DFT results

Ca3Tl3SeS2Cl3 (Cm), +1% [100] uniaxial strain; rVV10 (remark: without LO-TO splitting); highest zone-center phonon: 240 cm⁻¹
Ag3TaSSe3 (R3m), -2.25% isotropic strain within the (0001) plane; DFT-r2SCAN (remark: without LO-TO splitting); highest zone-center phonon: 385 cm⁻¹
Pt2Mo-type VNi2 (Immm); MACE-MPA-0 (machine-learned potential) (remark: without LO-TO splitting); highest zone-center phonon: 236 cm⁻¹
RuSi2 (I4/mcm), on the lattice of CoSi2; DFT-HSE06 (remark: without LO-TO splitting); highest zone-center phonon: 565 cm⁻¹
VCo2Zn (P4/mmm), +4.5% shear, axes [110] and [001]; DFT-PBEsol (remark: without LO-TO splitting); highest zone-center phonon: 295 cm⁻¹
TaRhCo (P63/mmc); DFT-r2SCAN (remark: without LO-TO splitting); highest zone-center phonon: 261 cm⁻¹
AlGaS2 (Cm); rVV10 (remark: without LO-TO splitting); highest zone-center phonon: 452 cm⁻¹
BaNiGa (P6_3/mmc); MACE-MPA-0 (machine-learned potential) (remark: without LO-TO splitting); highest zone-center phonon: 169 cm⁻¹